DFT results

According to MACE-MPA-0 (machine-learned potential), GeN<sub>4</sub>Sc<sub>2</sub>Zn [I-4] has a formation energy of -0.9 eV/atom.
At the PET-OMat-S (machine-learned potential) level, BeP<sub>2</sub>Sb<sub>2</sub>Si<sub>2</sub>Zn [C2] shows a volume of 22 Å³/atom.